Zr₂InGa (P4/mmm, tetragonal) by HSE06 → min. optical phonon freq. at Γ (imag. as negative) 97.03 cm-1
Sr₂SeTe (P4/mmm, tetragonal) by r2SCAN → min. optical phonon freq. at Γ (imag. as negative) 56.48 cm-1, direction-averaged lattice contribution to the thermal conductivity at 300 K 5.435 W m-1 K-1, in-plane (⊥ c) lattice thermal conductivity at 300 K 5.715 W m-1 K-1, κL along the c axis at 300 K 4.874 W m-1 K-1, average lattice thermal conductivity of the isotopically pure crystal at 300 K 5.557 W m-1 K-1
MoCo (P4/mmm) by vdW-DF2 → min. optical phonon freq. at Γ (imag. as negative) 151.2 cm-1
AlGa₃N₂P₂ (P3m1, trigonal), with the lattice vectors of AlGa₃N₂As₂ by PBEsol (remark: doubtful: differences from other cells or methods may come from unequal k-meshes, smearings or other settings) → min. optical phonon freq. at Γ (imag. as negative) 75.11 cm-1
BiNbO4 (P2/c), on the lattice of InNbO4 by SevenNet-0+D3(BJ) (machine-learned potential) → min. optical phonon freq. at Γ (imag. as negative) 76.51 cm-1
PbMg₂S₂Se (Cmc2₁, orthorhombic) by HSE06 → min. optical phonon freq. at Γ (imag. as negative) 47.96 cm-1
TlPSSe2 (Immm), on the lattice of CsPSSe2 by PET-OMAD-S (machine-learned potential) → min. optical phonon freq. at Γ (imag. as negative) -34.94 cm-1
ilmenite-type MgGeO3 (R-3), +1.5% biaxial strain in the (10-10) plane by rigid-ion Morse (force field) → min. optical phonon freq. at Γ (imag. as negative) 191.4 cm-1